Computed values

## Ga6PAs5 [R3], neutral P-on-Ga antisite (site 1 of 4), 24-atom cell, from the pure elements
PET-OMat-S (machine-learned potential) results
ΔE_f: 2.30 eV

## As2K5Rb [P3m1], neutral K monovacancy (next to 3 As, 3 K and 3 Rb), simulation box of 24 atoms
DFT-r2SCAN results
mean outward NN displacement Δr around the defect: -0.234 angstrom
maximum change in position of a host atom: 0.515 angstrom

## HfNi2Si8Ti [P1], neutral Si monovacancy (site 7 of 8), 36-atom cell, chemical potentials of the pure elements
MACE-MPA-0 (machine-learned potential) results
ΔE_f: 1.22 eV

## C4Hf5N2Zr [P3m1], neutral C antisite on the N site (site 1 of 2), simulation box of 48 atoms
DFT-HSE06 results
electronic DOS in a window of about ±0.4 eV centered on the Fermi energy: 0.141 states/eV per atom

## N8Si3Sn3 [C2], Ga dopant on a Si site (site 2 of 2), 1 out of 6
PBEsol+D3 results
computed width of the largest electronic gap close to E_F: 1.236 eV
computed occupied-unoccupied gap: 0.000 eV

## BrCl4Cs4I3Pb2 [Amm2]
optB88-vdW results
hole conductivity effective mass (directional harmonic mean): 0.490 m₀
mixing energy relative to Cs2PbCl2Br2 and Cs2PbCl2I2 in the I4/mmm structure: 2.586 meV per atom

## VSnS4 [P21/c], (001) surface, 9.3 Å film
PET-OMat-S (machine-learned potential) results
surface formation energy: 0.17 J/m²

## WMo4S4Se6, As substituting for S (site 4 of 4) in a sheet, 25% As
TASK results
remark: doubtful
work function Φ: 5.70 eV

## CdHg6SeTe6 [Imm2]
DFT-HSE06 results
computed occupied-unoccupied gap: 0.000 eV

## Ag2Al2Co [I4mm], (110) facet, film thickness 14.6 Å
DFT-r2SCAN results
electronic DOS in a window of about ±0.2 eV centered on the Fermi energy: 0.396 states/eV per atom
spin polarization P close to the Fermi level: -13.08 %
highest spin magnetic moment among all atomic sites: 1.679 Bohr magnetons

## YPdGa2Al4 [P4/mmm]
DFT-r2SCAN results
computed electronic band gap: 0.00 eV

## Al5AsSb4 [Imm2], (100) facet, film thickness 6.4 Å
MS-PBEl results
remark: doubtful: it includes the strain energy of another functional's geometry
surface formation energy: 0.64 J/m²

## AlAu5Pd6 [Immm], (001) facet, film thickness 18.7 Å
DFT-r2SCAN results
electronic DOS in a window of about ±0.2 eV centered on the Fermi energy: 0.301 states/eV per atom

## AsCaCu [P-62m], (10-10) facet, film thickness 11.7 Å
DFT (LDA) results
remark: doubtful: it includes the strain energy of another functional's geometry
surface formation energy: 1.12 J/m²

## Cd2Hg2S5Zn [Cm]
SOGGA results
hole conductivity effective mass (directional harmonic mean): 0.158 m₀

## Mg3NiO4 [Cmmm]
DFT-r2SCAN results
Voigt–Reuss–Hill shear modulus: 127.8 GPa
Young's modulus (Voigt–Reuss–Hill average): 309.4 GPa
highest spin magnetic moment among all atomic sites: 1.668 Bohr magnetons
VRH Poisson's ratio: 0.211
speed of sound (longitudinal, polycrystalline): 8.897 km s⁻¹
transverse acoustic velocity v_T in polycrystalline form: 5.385 km s⁻¹

## Cu2O3 [Fdd2], (010) facet, film thickness 5.9 Å
r2SCAN+D3(BJ) results
surface formation energy: 1.56 J/m²

## pyrite-type N2Pt, W dopant on a Pt site, 1 out of 8
DFT (LDA) results
remark: doubtful: it includes the strain energy of another functional's geometry
ΔE_sub: 1.60 eV

## anatase-type NOTa
DFT-PBEsol results
K_0: 216 GPa

## orthorhombic CuGeO3
rMS-RPBEl results
remark: not the ground state
highest spin magnetic moment among all atomic sites: 0.000 Bohr magnetons

## CrKO2 [P6_3/mmc]
DFT-HSE06 results
remark: not the ground state
computed electronic band gap: 4.16 eV

## MnSb4Se7 [C2/m]
DFT-r2SCAN results
remark: not the ground state
highest spin magnetic moment among all atomic sites: 4.349 Bohr magnetons

## F6FrOs [R-3], (11-20) facet, film thickness 12.1 Å
DFT-PBEsol results
magnetic moment per atom: 0.38 μ_B/atom

## GaInLaY [F-43m], (110) facet, film thickness 10.5 Å
DFT-HSE06 results
remark: doubtful: it includes the strain energy of another functional's geometry
surface formation energy: 0.92 J/m²

## CoPt3Ni3 [R3m]
PET-OMat-S (machine-learned potential) results
Voigt–Reuss–Hill shear modulus: 87.96 GPa
Young's modulus (Voigt–Reuss–Hill average): 232.1 GPa
c11: 371.6 GPa
c12: 160.1 GPa
c13: 132.2 GPa
c33: 339.7 GPa

## CHf2N2Nb [I4mm], Ti dopant on a Hf site (next to 4 C and 2 N), 1 out of 10
DFT-PBEsol results
ΔE_sub: 0.00 eV

## Sc4AuGa3 [P4/mmm], (110) surface, 11.8 Å film
DFT-PBEsol results
work function Φ: 3.97 eV

## Nb5Ti [C2/m], Zr dopant on a Ti site, 1 out of 4
r2SCAN+SOC results
electronic DOS in a window of about ±0.4 eV centered on the Fermi energy: 1.397 states/eV per atom

## MgPb2SSe2 [Imm2], (100) facet, film thickness 10.2 Å
DFT-HSE06 results
computed smallest valence-to-conduction band gap at the same k-point: 0.804 eV

## Cu3SiY2 [Fmmm]
DFT-PBEsol results
electronic DOS in a window of about ±0.4 eV centered on the Fermi energy: 0.599 states/eV per atom

## Zr2AuAl2 [P4/mbm], (100) surface, 16.4 Å film
HISS+SOC results
computed electronic band gap: 0.00 eV

## NiCu3 [Pmmn], (001) surface, 17.2 Å film
r2SCAN+rVV10 results
electronic DOS in a window of about ±0.2 eV centered on the Fermi energy: 0.425 states/eV per atom